Computed values

formula & case & functional & remark & Arrhenius activation energy Ea,des for desorption of the intact molecule, T = 250 °C [eV] & decadic logarithm of the molecular desorption rate constant in s⁻¹ at 150 °C & decadic logarithm of the molecular desorption rate constant in s⁻¹ at 250 °C & decadic logarithm of the molecular desorption rate constant in s⁻¹ at 350 °C & decadic logarithm of the molecular desorption rate constant in s⁻¹ at 450 °C \\
\hline
a-SiO2 (4.1 OH/nm²) & dicarbonyl(methylcyclopentadienyl)(nitrosyl)molybdenum adsorbed, 1.45 nm² periodic slab model & transition-state theory on rev-vdW-DF2//r2SCAN+rVV10 & not checked against measurements; one patch of a glass that a learned potential made; the slab has a lower form & 0.94 & 8.1 & 10.2 & 11.7 & 12.7 \\